According to r2SCAN, Ir on Zr's site in ZrO2 (P42/nmc) (remark: this charge state isn't settled) has a nearest-neighbour distance dNN of Ir (neighbour: O), charge +7 of 1.82 Å and a magnitude of the Ir displacement from its lattice site for defect charge +7 of 0.05 Å.